- ScTi3Sn2N2 (space group P3m1, trigonal): r²SCAN spectral position of the reflectivity minimum 400 nm, reflectance at the dip minimum 42 %
- Zr2NbIn (space group P4/mmm): r²SCAN volume-specific absorption cross-section σ_abs/V of a small sphere in H₂O (400–700 nm) 11 μm²/μm³, volume-specific absorption cross-section σ_abs/V of a small sphere in H₂O (700–1350 nm) 6.1 μm²/μm³
- Pd6AlSn2 (space group P-62m, hexagonal): r²SCAN absorptive part ε2 of the interband dielectric function averaged from 800 to 2500 nm 17
- Ca3Fe4V6O24 (space group P-1): r²SCAN+U electron effective mass along a direction 4° from [111] 9.9 m_0, electron effective mass in a direction tilted 13 degrees from the a axis 20 m_0
- Ca3Gd4O9 (space group R3, rhombohedral): r²SCAN elastic shear modulus 42.0 GPa, Young's modulus 113 GPa, Poisson's ratio (μ) 0.34, mass per unit volume 5.92 g/cm^3, B 118 GPa, A^U 1.1
- Sr2Ag4InGa3 (space group P-4m2, tetragonal): r²SCAN n(Ga 4s) per atom summed over filled states 1.5, band center ε_4s − EF of occupied Ga states -6.19 eV, n(Ga 4p) per atom summed over filled states 2.6, band center ε_4p − EF of occupied Ga states -2.27 eV
- Li2EuHfF8 (space group I-4, tetragonal): r²SCAN effective mass of electrons 42.00 m_0
- perovskite DyVO3: r²SCAN+U Bader volume averaged over Dy sites 12.9 Å³, Bader volume averaged over V sites 7.7 Å³, Bader volume averaged over O sites 11.9 Å³
- AgCrHfS4 (space group Imma): r²SCAN n(Ag 4d) per atom summed over filled states 9.8, occupied Ag 4d band center relative to the valence band maximum -3.34 eV, n(Cr 3d) per atom summed over filled states 4.7, occupied Cr 3d band center relative to the valence band maximum -2.31 eV, n(Hf 5d) per atom summed over filled states 2.5, n(S 3p) per atom summed over filled states 4.7
- HfMnPt2 (space group P4/mmm, tetragonal): r²SCAN n(Hf 5d) per atom summed over filled states 3.0, band center ε_5d − EF of occupied Hf states -3.76 eV, n(Mn 3d) per atom summed over filled states 5.5, band center ε_3d − EF of occupied Mn states -3.32 eV, n(Pt 5d) per atom summed over filled states 9.0, band center ε_5d − EF of occupied Pt states -4.14 eV
- C12H10Cl2N6O8 (space group P-1, triclinic): r²SCAN+rVV10 conduction-band effective mass along a 1.4 m_0
- (C2H6OS)(CHBr3) (space group Cc, monoclinic): r²SCAN+rVV10 electric field gradient (EFG) Vzz at oxygen nuclei 16.4 ×10²¹ V/m², EFG asymmetry parameter η at the O site 0.21, modulus of the oxygen nuclear quadrupole coupling e²Qq/h 10.2 MHz, highest nuclear quadrupole resonance frequency of oxygen 3.02 MHz, electric field gradient (EFG) Vzz at sulfur nuclei -19.7 ×10²¹ V/m², EFG asymmetry parameter η at the S site 0.33